First-principles data

Compound & Space group & System & Theory & Result \\
\hline
monoclinic SrGe$_{2}$I$_{3}$Br$_{3}$ & Cm, No. 8 & - & r²SCAN+rVV10 & volume 35.3 Å³/atom \\
tetragonal MgFePd$_{6}$ & P4/mmm, No. 123 & Cd on the Mg site, 1 in 4 & HSE06 & density of states within about 0.4 eV of the Fermi level 0.466 states/eV per atom; spin polarisation near the Fermi level -39.14 %; net spin moment of the cell 19.98 μB; largest spin moment on one atom 3.827 μB \\
hexagonal LiBaBi & P6$_{3}$/mmc, No. 194 & (11-20) surface plane, 7.5 Å film & r²SCAN & electron affinity 3.04 eV \\
Mg$_{3}$Y$_{3}$Zn$_{2}$Al & - & (10-10)-oriented slab, about 13 Å thick (on the ordered crystal's own axes), with Gd for the outermost Y & r²SCAN & computed band gap 0.00 eV \\
PbBiO2Cl & Cmcm & (110) surface, 5.1 Å film & PBEsol & electron affinity 2.67 eV \\
Ra2Mg2SbPH2 & Pm & - & PBEsol & mean electron effective mass 0.31 m_e \\
hexagonal LaAgPb & P6$_{3}$mc, No. 186 & (11-20) surface plane, 9.7 Å film & HISS+SOC & work function 3.48 eV \\
tetragonal Tl$_{2}$TiFCl$_{4}$ & P4/mmm, No. 123 & neutral Cl vacancy, 32-atom cell & PBE0 & computed gap between filled and empty levels 0.987 eV; net spin moment of the cell 5 μB; largest spin moment on one atom 1.210 μB \\